Calculated properties

1. rhombohedral LAO (R3̄c), N substitutional on O, net magnetization 1 μB (q = +4), 0 μB (q = +3): HSE (remark: it has rearranged away from the named sites) trap level E_t − E_v (+4/+3) 0.50 eV, trap depth E_c − E_t (+4/+3) 4.97 eV
2. C on Si's site with added F near the interface of SiO2 on the polar faces of 4H-SiC, 3.2 Å into the 4H-SiC from interface 1, the Si face, (0001), of 4H-SiC against SiO2: r²SCAN (remark: one site in one model; its depth differs with its charge; not checked against measurements) F binding energy at fixed charge state q = +1 (free-atom reference, positive = bound) 2.79 eV, F binding energy at fixed charge state q = 0 (free-atom reference, positive = bound) 0.92 eV, F binding energy at fixed charge state q = -1 (free-atom reference, positive = bound) 1.46 eV, energy released on binding a free F atom with the Fermi level in the middle of the 4H-SiC band gap 0.99 eV, F binding energy E_b (free-atom reference, positive if bound, E_F at the 4H-SiC CBM) 1.28 eV
3. niobium (Im3̄m), Sc diffusing by the vacancy mechanism, substituting for Nb, as a complex with a vacant Nb site: r²SCAN (remark: not checked against measurements) migration barrier in all three dimensions 0.67 eV, highest saddle-point energy for solute jumps, relative to the most stable solute–vacancy pair 0.26 eV, binding energy of the solute–vacancy pair (positive values mean binding) 0.50 eV
4. bare Cu2O(111), F atom (bonded to Cu of the surface) of reacted HF (split into F (on Cu) and H (on O)), coverage 0.81 per nm²: r²SCAN on r²SCAN+rVV10 geometries (remark: another termination may be more stable; the surface is metastable, as it has a lower form; includes a rearrangement of the slab; other products may be lower) Bader charge on F in the ground state -0.72 e, atoms-in-molecules (AIM) charge on F with the core vacancy present and its charge counted -0.01 e, Bader electrons gained by the adsorbate upon core-hole creation (overestimates the charge transfer) 0.29